{"compound": "Co2P5O16", "space_group": "P2/c", "method": "r²SCAN+U", "effective density of states for holes at T = 300 K [cm^-3]": 2.7e+20, "separation of the two highest valence bands in the VBM spin channel [eV]": 0.00, "depth of the opposite-spin valence-band top below the VBM [eV]": 0.02}
{"compound": "Mn3Cs2S4", "space_group": "C222", "method": "r²SCAN+rVV10", "effective density of states for holes at T = 300 K [cm^-3]": 5.4e+19, "separation of the two highest valence bands in the VBM spin channel [eV]": 0.05, "depth of the opposite-spin valence-band top below the VBM [eV]": 0.32}
{"compound": "C24H32FeN2O10", "space_group": "P-1", "method": "r²SCAN+rVV10", "effective density of states for holes at T = 300 K [cm^-3]": 5.1e+20, "separation of the two highest valence bands in the VBM spin channel [eV]": 2.26, "depth of the opposite-spin valence-band top below the VBM [eV]": 1.50}
{"compound": "MnTl2RbBr6", "space_group": "P1", "method": "r²SCAN+U+rVV10", "effective density of states for holes at T = 300 K [cm^-3]": 5.8e+19, "separation of the two highest valence bands in the VBM spin channel [eV]": 0.07, "depth of the opposite-spin valence-band top below the VBM [eV]": 0.07}
{"compound": "K3UI2Cl6", "space_group": "C2/m", "method": "r²SCAN+U", "effective density of states for holes at T = 300 K [cm^-3]": 3.6e+20, "separation of the two highest valence bands in the VBM spin channel [eV]": 0.05, "depth of the opposite-spin valence-band top below the VBM [eV]": 0.00}
{"compound": "UCaK2Se4", "space_group": "P2/m", "method": "r²SCAN+rVV10", "effective density of states for holes at T = 300 K [cm^-3]": 8.9e+19, "separation of the two highest valence bands in the VBM spin channel [eV]": 0.37, "depth of the opposite-spin valence-band top below the VBM [eV]": 1.22}
{"compound": "WKRb2Cl8", "space_group": "P-1", "method": "r²SCAN+U+rVV10", "effective density of states for holes at T = 300 K [cm^-3]": 3.6e+20, "separation of the two highest valence bands in the VBM spin channel [eV]": 0.02, "depth of the opposite-spin valence-band top below the VBM [eV]": 0.01}
{"compound": "C20H20N4O18Tb2", "space_group": "P-1", "method": "r²SCAN+rVV10", "effective density of states for holes at T = 300 K [cm^-3]": 7.3e+20, "E(VB) − E(VB−1) [eV]": 0.12}